Crystal & Space group & System & Functional & Calculated widest gap near the Fermi level [eV] & Calculated gap between filled and empty levels [eV] & expt. \\
\hline
davemaoite (monocalcium silicate) & Pm$\bar{3}$m & lutetium-on-calcium substitution (LuCa), 1 in 8 & GGA-PBEsol & 3.745 & 0.000 & - \\
SrCaSn$_2$Te$_4$ (strontium calcium tin telluride) & P2/m & - & r2SCAN+rVV10 & 1.350 & 1.350 & - \\
RbK2BiI6 & R3 & Ba substituting for K (site 1 of 2), 1 in 8 & GGA-PBEsol & 2.864 & 0.000 & - \\
AlB$_4$N$_5$ & I$\bar{4}$ & neutral antisite aluminum on the boron sublattice (AlB), 30-atom cell & evGW0@r2SCAN & 5.327 & 5.327 & - \\
calcium pyroniobate & Fd$\bar{3}$m & - & PBE0 & 3.794 & 3.794 & Ca2Nb2O7 (phase not stated): band gap = 4.3 eV (powder) \\
Cd5HgSe3Te3 & P3m1 & - & TPSSh & 0.597 & 0.597 & - \\
scheelite calcium wolframate & - & antimony-on-tungsten substitution (SbW), 12.5% Sb & GGA-PBEsol & 3.770 & 0.000 & - \\
MoW$_3$S$_7$Te & P3m1 & - & HSE06+D3(BJ) & 0.733 & 0.733 & - \\